First-principles data

crystal	symmetry	case	functional	calculated electronic band gap [eV]
ordered Cs$_{0.5}$Rb$_{0.5}$Ag$_{3}$Te$_{2}$	C2/m, monoclinic	-1.6% uniaxial strain along [001]	HSE	2.67
Sc$_{2}$Hg$_{3}$Sb$_{4}$	P$\bar{4}$3m, cubic	+1.2% uniaxial strain along [110]	r²SCAN	0.51
SrRuCoO6	P-31m	-	BEEF-vdW	0.00
La2RhIn4Pb2	I4/mmm	-	rMS-RPBEl	0.00
PbCdSn$_{2}$S$_{4}$	Imma, orthorhombic	-	HSE	0.00
Ge$_{2}$As$_{2}$Te$_{5}$	P$\bar{3}$m1, trigonal	-	DFT-LDA	0.29
MgB$_{4}$	Pnma, orthorhombic	+3.6% biaxial strain in the (001) plane, other dimensions held	r2SCANh	0.66
Ca$_{3}$Ta$_{2}$O$_{3}$S$_{4}$	P6$_{3}$, hexagonal	-	HSE	0.00
Ba2ULi2S5	C2/m	-	HSE	1.72
Zr$_{2}$Fe$_{2}$In	P4/mbm, tetragonal	-	GGA-PBEsol	0.00
Nb2Co2SiGe	P-4m2	-	GGA-PBEsol	0.92
Zr5WZn2	I4/mmm	-3% biaxial strain in the (110) plane	HSE03+SOC	0.00